[rev-vdW-DF2] MoBr₃ on the (110) surface of molybdenum precovered with 5.3 iodine atoms per nm², 1.12 nm² cell (remark: the layer rearranges into a higher form than its reference, and a lower one may exist): shortest Mo-Mo bond length at the adsorbate/surface interface = 2.70 angstrom, smallest bond length between Br of the adsorbate and Mo of the surface = 2.57 angstrom, longest molybdenum-bromine bond length in the adsorbate = 2.67 angstrom